With HSE06 hybrid DFT, we obtain for a neutral In antisite on the Ge site in Sr$_3$AuIn$_3$Ge$_2$ in P31m (27-atom cell) a D(E) averaged from about 0.4 eV below to about 0.4 eV above E$_F$ of 0.249 states/eV per atom.